1. Cd3S2Se [I-4m2]: SCAN volume 26.3 Å³ per atom